Computed values

Calculations on Sc$_{3}$Ag$_{2}$Zn in P4/mmm with MACE-MPA-0 (machine-learned potential) (remark: without LO-TO splitting) yield a highest optical phonon frequency at Γ of 175 cm^-1. With r²SCAN, we obtain for BaLa$_{2}$O$_{4}$ in Cmcm (remark: without LO-TO splitting) a highest optical phonon frequency at Γ of 516 cm^-1. Calculations on HgCd6SeTe6 in R3m with r²SCAN (remark: without LO-TO splitting) yield a highest optical phonon frequency at Γ of 182 cm^-1. Calculations on CsLi$_{2}$F$_{3}$ in I4/mmm with r²SCAN (remark: without LO-TO splitting) yield a highest optical phonon frequency at Γ of 436 cm^-1. Calculations on MgCd$_{3}$S$_{2}$Se$_{2}$ in R3m (on the lattice of MgPb3S2Se2) with GGA-PBEsol (remark: without LO-TO splitting) yield a highest optical phonon frequency at Γ of 249 cm^-1. Calculations on Mo$_{3}$Ru in Immm with r²SCAN (remark: without LO-TO splitting) yield a highest optical phonon frequency at Γ of 239 cm^-1. Calculations on CaBaTi$_{2}$O$_{6}$ in Amm2 with r²SCAN (remark: without LO-TO splitting) yield a highest optical phonon frequency at Γ of 799 cm^-1. Calculations on NbRuRhCu in Pmmm (on the lattice of NbRuNiCu) with HSE06 (remark: without LO-TO splitting) yield a highest optical phonon frequency at Γ of 273 cm^-1. With PET-OMAD-S (machine-learned potential), we obtain for HfTa2NbC4 in Pmmm (remark: without LO-TO splitting) a highest optical phonon frequency at Γ of 658 cm^-1. Calculations on ZrAuAl in P6$_{3}$/mmc (-3% uniaxial strain along [11-20]) with HSE06 (remark: without LO-TO splitting) yield a highest optical phonon frequency at Γ of 358 cm^-1. With MACE-MPA-0 (machine-learned potential), we obtain for HgZn4S2Se3 in R3m (remark: without LO-TO splitting) a highest optical phonon frequency at Γ of 302 cm^-1. With PET-OMat-S (machine-learned potential), we obtain for HfTaAl2 in P4/mmm (remark: without LO-TO splitting) a highest optical phonon frequency at Γ of 318 cm^-1. Calculations on NbOsBi in F$\bar{4}$3m (on the lattice of NbOsSb) with HSE06 (remark: without LO-TO splitting) yield a highest optical phonon frequency at Γ of 208 cm^-1. Calculations on CsSbCl6 in R-3 (+2.4% biaxial strain in the (0001) plane, other dimensions held) with r²SCAN (remark: without LO-TO splitting) yield a highest optical phonon frequency at Γ of 321 cm^-1. Calculations on Sn$_{2}$Mo$_{2}$SSe$_{7}$ in P3m1 (on the lattice of Ti2Mo2SSe7) with r2SCAN+rVV10 (remark: without LO-TO splitting) yield a highest optical phonon frequency at Γ of 422 cm^-1. Calculations on Sn$_{2}$GeSe$_{3}$ in P3m1 (+0.8% biaxial strain in the (11-20) plane) with MACE-MPA-0 (machine-learned potential) (remark: without LO-TO splitting) yield a highest optical phonon frequency at Γ of 169 cm^-1.